Simulation summary

amorphous InGaZnO4 with a low mass density of 4.75 g cm⁻³, O atom (bonded to 2 Ga and 1 Zn at 1.84 to 2.00 Å), undefected host, quenched structure no. 1 / r²SCAN (remark: such values missed their lab check; a learned potential made the glass) / quadrupole coupling C_Q of ¹⁷O -4.53 MHz / field-gradient asymmetry η 0.76
amorphous 5:1:3 indium-gallium-zinc oxide, O atom (bonded to 4 In; 3.31 Å from the defect) at an O vacancy holding one H (charge -1; as H on metal; the missing O was bonded to 1 Ga and 2 Zn; nearest metals In at 1.6 Å, In at 1.8 Å, Zn at 1.9 Å, Zn at 3.5 Å and In at 3.6 Å) / HSE06 on r2SCAN geometries (remark: such values missed their lab check; a learned potential made the glass; it may ionize in a larger cell; metals trap two of the electrons, and in HSE06 such forms are almost never as stable as charge +1) / quadrupole coupling C_Q of ¹⁷O 2.83 MHz
amorphous 1:2:1 indium-gallium-zinc oxide, O atom (bonded to 1 In, 1 Ga and 1 Zn; 3.78 Å from the defect) at an O vacancy holding one H (charge +1; as H on metal; the missing O was bonded to 3 Ga; nearest metals Ga at 1.9 Å, Ga at 2.3 Å, Ga at 2.3 Å, Zn at 2.5 Å and Ga at 3.4 Å) / LAK on r2SCAN geometries (remark: such values missed their lab check; a learned potential made the glass) / quadrupole coupling C_Q of ¹⁷O 5.49 MHz